Computed values

SevenNet-0 (machine-learned potential) gives NbRu₂Ni intermetallic (#123) (remark: without LO-TO splitting) a highest Γ-point phonon frequency of 214 cm⁻¹.

r2SCAN+D3(BJ)-ATM gives double perovskite LiLa₂TaO₆ (at 12 GPa) (remark: doubtful) a hole effective mass (harmonic mean over directions) of 1.366 m₀.

rev-vdW-DF2 gives the barium thallium niobium oxide Ba₂TlNbO₆ (#225) (remark: doubtful: it includes the strain energy of another functional's geometry) a heat of formation of -2.52 eV atom⁻¹.

GGA-PBEsol predicts that TaRhNi₂ intermetallic (#123) has a C13 of 187.1 GPa, a C33 of 374.2 GPa, a C44 of 157.8 GPa, an isotropic Poisson ratio (VRH) of 0.287, a vL (polycrystal) of 5.740 km s⁻¹ and a polycrystalline shear wave velocity of 3.136 km s⁻¹.

PBEsol+DMFT predicts that CoNi₂Pd intermetallic (#123) (on the lattice of CoPt2Pd) has a largest paramagnetic-state d-shell local moment at long times of 1.759 Bohr magnetons and a largest instantaneous d-electron local moment of 1.942 Bohr magnetons.

DFT-LDA gives CuCd2GaS4 (Pmn21) (remark: doubtful: it includes the strain energy of another functional's geometry) a heat of formation of -0.65 eV atom⁻¹.

WC predicts that Ni₂CuGa intermetallic (#123) has a lowest ω_opt(Γ) (< 0 if imaginary) of 175.8 cm⁻¹.

r2SCAN meta-GGA predicts that Sr₃NiNb₂O₉ (strontium nickel niobate) (#164) has a calculated E_gap of 2.57 eV.

MACE-MPA-0 (machine-learned potential) gives La2CuAu3Sn4 (P-4m2) (-1.6% biaxial strain in the (110) plane) a ΔE vs. the undeformed cell of 3.882 meV per atom and a ⟨σ∥⟩ (tension positive) of -1.548 GPa.

DFT-LDA predicts that ZrNb2WSe8 (Pmm2) has a DOS within ~0.4 eV of EF of 0.594 states/eV per atom.

HSE06 hybrid DFT predicts that YAlGeO₅ (#55) (+2.25% shear strain between [100] and [001]) has a calculated E_gap of 5.91 eV.

r2SCAN meta-GGA gives the zirconium titanium arsenide Zr₃TiAs₄ (#156) (at 7.5 GPa) a mean atomic volume of 18.7 Å³/atom.